{"compound": "AsRh₂Sb", "space_group": "P2₁/c, #14", "method": "DFT (r2SCAN)", "length of lattice vector a [Å]": 7.487, "unit-cell edge length b [Å]": 6.310, "cell parameter along the c axis [Å]": 5.807, "cell angle beta (conventional cell) [deg]": 90.19}
{"compound": "Ga2GeS", "space_group": "I-42d", "method": "SevenNet-0 (machine-learned potential)", "arithmetic mean of the Voigt and Reuss shear moduli [GPa]": 8.20, "Young's modulus (Voigt–Reuss–Hill average) [GPa]": 23.10, "elastic stiffness constant C11 [GPa]": 51.09, "elastic stiffness constant C12 [GPa]": 44.06, "elastic stiffness constant C13 [GPa]": 34.53, "elastic stiffness constant C33 [GPa]": 50.57}
{"compound": "scandium indium aluminum nitride (ScIn₂AlN₄)", "space_group": "I4̄, #82", "system": "(100) surface, 9.6 Å film", "method": "MS0", "conduction band minimum below the vacuum level [eV]": 5.0}
{"compound": "Ti-Nb compound TiNb₁₀", "space_group": "C2/m, #12", "system": "(001) surface, 12.3 Å film", "method": "DFT (r2SCAN)", "surface formation energy [J m-2]": 2.5}
{"compound": "Mn-Fe-Al compound MnFe₂Al₃", "space_group": "P4/mmm, #123", "system": "(101) surface, 8.1 Å film", "method": "DFT (r2SCAN)", "surface formation energy [J m-2]": 1.9}
{"compound": "indium gallium arsenide (InGaAs₂)", "space_group": "R3, #146", "system": "neutral vacancy on the arsenic sublattice (VAs) (site 1 of 4), 32-atom cell", "method": "MS1", "remark": "doubtful: the moment doesn't fit the electron count, so bands are partly filled on this k-mesh", "calculated largest spacing between adjacent energy levels near the Fermi level [eV]": 0.253, "calculated energy of the lowest unoccupied state relative to the highest occupied state [eV]": 0.000, "experiment": "Ga0.5In0.5As (alloy): band gap = 0.8 eV (polycrystal, 100 K, direct, n = 5e16 to 2.5e18 cm-3, photoconductivity)"}
{"compound": "SeSr₆Te₅", "space_group": "C2/m, #12", "method": "hybrid DFT (HSE06)", "mean atomic volume [A^3/atom]": 36}
{"compound": "LuIrSn", "space_group": "P-62m", "system": "(10-10) surface, 12.9 Å film", "method": "optB88-vdW", "remark": "doubtful", "electronic DOS in a window of about ±0.2 eV centered on the Fermi energy [states/eV per atom]": 0.625}
{"compound": "α-NiMoO4", "space_group": "C2/m", "system": "Na substituting for Mo (site 2 of 2), 1 in 4", "method": "DFT (PBEsol)", "total magnetic moment per cell [μ_B]": 7.004, "maximum atom-resolved spin moment [μ_B]": 1.519}
{"compound": "BaLaAu4", "system": "(11-20) film, about 7 Å thick (on the ordered crystal's own axes)", "method": "mTASK", "remark": "doubtful", "electronic DOS in a window of about ±0.2 eV centered on the Fermi energy [states/eV per atom]": 0.484}
{"compound": "HC₂N₃(110) surface", "space_group": "Cmc2₁, #36", "system": "11.6 Å film", "method": "hybrid DFT (HSE06)", "ionization potential (IP) [eV]": 7.4}
{"compound": "calcium manganese fluoride (CaMnF₆)", "space_group": "C2/m, #12", "method": "PET-OMat-S (machine-learned potential)", "arithmetic mean of the Voigt and Reuss shear moduli [GPa]": 26.07, "Young's modulus (Voigt–Reuss–Hill average) [GPa]": 55.08, "polycrystalline Poisson's ratio ν (Hill average)": 0.057, "isotropic aggregate V_P [km/s]": 4.582, "transverse acoustic velocity v_T in polycrystalline form [km/s]": 3.141, "Debye temperature from elastic constants [K]": 400.7}
{"compound": "Mo-Pt-Ni compound MoPt₆Ni₅", "space_group": "Cmmm, #65", "system": "neutral vacancy on the platinum sublattice (VPt) (next to 2 Mo, 6 Ni and 4 Pt), 36-atom cell", "method": "GAM", "electronic DOS in a window of about ±0.4 eV centered on the Fermi energy [states/eV per atom]": 1.199, "electron spin polarization in an energy window around E_F [%]": -42.57, "total magnetic moment per cell [μ_B]": 10.04, "maximum atom-resolved spin moment [μ_B]": 0.763}
{"compound": "tin mercury sulfide (SnHgS₂)", "space_group": "P3̄m1, #164", "method": "hybrid DFT (HSE06)", "remark": "doubtful: it relaxed to a cell whose proportions differ from the given one's by over 8%", "calculated E_gap [eV]": 0.5}
{"compound": "copper germanide (Cu₂Ge)", "space_group": "P4/nmm, #129", "system": "(001) surface, 11.9 Å film", "method": "HISS", "calculated E_gap [eV]": 0.0}
{"compound": "V-Ir-Ga compound V₆IrGa", "space_group": "Pm3̄, #200", "system": "germanium atom occupying a gallium lattice site (Ge_Ga), 1 in 4", "method": "rVV10", "remark": "doubtful: it includes the strain energy of another functional's geometry", "substitutional energy [eV]": -0.3}
{"compound": "Sr-Au-Zn-Sn compound SrAu₂ZnSn", "space_group": "I4̄m2, #119", "method": "hybrid DFT (HSE06)", "electronic DOS in a window of about ±0.4 eV centered on the Fermi energy [states/eV per atom]": 0.388}
{"compound": "Nb-Hg compound Nb₃Hg₂", "space_group": "I4/mmm, #139", "method": "DFT (r2SCAN)", "electronic DOS in a window of about ±0.4 eV centered on the Fermi energy [states/eV per atom]": 0.599, "arithmetic mean of the Voigt and Reuss shear moduli [GPa]": 44.62, "Young's modulus (Voigt–Reuss–Hill average) [GPa]": 119.6, "polycrystalline Poisson's ratio ν (Hill average)": 0.340, "isotropic aggregate V_P [km/s]": 3.958, "transverse acoustic velocity v_T in polycrystalline form [km/s]": 1.948}
{"compound": "magnesium cadmium zinc oxide (MgCdZn₆O₈)", "space_group": "P3m1, #156", "system": "neutral vacancy on the zinc sublattice (VZn) (site 1 of 2), 32-atom cell, from the pure elements", "method": "DFT (r2SCAN)", "formation enthalpy [eV]": 6.1}
{"compound": "yttrium hafnium oxide (Y₂HfO₅)", "space_group": "Cmcm, #63", "system": "(001) surface, 5.4 Å film", "method": "HSE06@PBE", "ionization potential (IP) [eV]": 5.2}
{"compound": "titanium palladium silicide (TiPdSi)", "space_group": "P6̄2m, #189", "system": "(101̄0) surface, 3.7 Å film", "method": "hybrid DFT (HSE06)", "workfunction [eV]": 4.3}
{"compound": "PdSn", "space_group": "P63/mmc", "system": "(10-10) surface, 14.1 Å film", "method": "r²SCAN+rVV10", "workfunction [eV]": 4.3}
{"compound": "Fe-Al compound FeAl₆", "space_group": "Cmcm, #63", "system": "platinum atom occupying an iron lattice site (PtFe), 1 in 4", "method": "hybrid DFT (HSE06)", "electronic DOS in a window of about ±0.4 eV centered on the Fermi energy [states/eV per atom]": 0.267}
{"compound": "lanthanum zinc silicide (LaZnSi)", "space_group": "I4₁md, #109", "system": "(110) surface, 4.5 Å film", "method": "AM05", "electronic DOS in a window of about ±0.2 eV centered on the Fermi energy [states/eV per atom]": 0.649}